Calculated properties

Task: estimate the result of a mean-field microkinetic model on RPBE//rev-vdW-DF2 (worse than guessing on published processes) for thermal ALD of Rh on Rh(211) from [RhCl(PF3)2]2, then Si2H6 (doses: 10 Pa for 2 s then 100 Pa for 10 s, with 5 s purges) (remark: this model missed its lab check; every site acts as a step edge in the model; some by-products' volatility is assumed; saturation is unsure, as dense layers rebuild the surface; self-limited growth, with solid RhSi favoured).
Answer: net Rh growth per cycle at 100 °C 5.5 atoms/nm²